DFT results

With r2SCAN+D3(BJ), we obtain for Zr2WMoC4 (space group P2/m) a DOS near EF (about ±0.4 eV) of 0.292 states/eV per atom.

With DFT-r2SCAN, we obtain for Zr4TiO5 (space group C2/m, monoclinic) an enthalpy of mixing ΔH_mix from the C2/m end members TiO and ZrO of 24.65 meV atom⁻¹.